Calculated properties

formula	system	functional	remark	electric quadrupole interaction constant C_Q(⁶⁷Zn) [MHz]
amorphous phase of In-Ga-Zn-O with 5:1:6 cation stoichiometry	Zn atom (bonded to 4 O at 1.97 to 2.03 Å), defect-free, quenched sample 6	LAK on r2SCAN geometries	such values missed their lab check; a learned potential made the glass	-8.4
amorphous Ga-Zn-O with Ga:Zn = 2:1	Zn atom (bonded to 4 O at 1.84 to 2.07 Å), defect-free, quenched sample 5	r2SCAN with semicore states	such values missed their lab check; a learned potential made the glass	-30.4
amorphous In-Zn oxide (In:Zn = 1:5)	Zn atom (bonded to 4 O and 1 H; to 4 O without the defect; 1.89 Å from the defect) at an O vacancy with one H 3.5 Å away (charge -1; as H on metal; the missing O was bonded to 1 In and 3 Zn; the metals nearest to the vacant site are In at 1.6 Å, Zn at 1.9 Å, Zn at 2.6 Å, Zn at 2.6 Å and Zn at 3.0 Å)	HSE06 on r2SCAN geometries	such values missed their lab check; a learned potential made the glass; metals trap two of the electrons, and in HSE06 such forms are almost never as stable as charge +1; includes a lasting rearrangement of the glass	14.6
amorphous In-Zn-O with In:Zn = 2:1	Zn atom (bonded to 4 O at 1.90 to 2.19 Å), defect-free, quenched sample 3	LAK on r2SCAN geometries	such values missed their lab check; a learned potential made the glass	29.6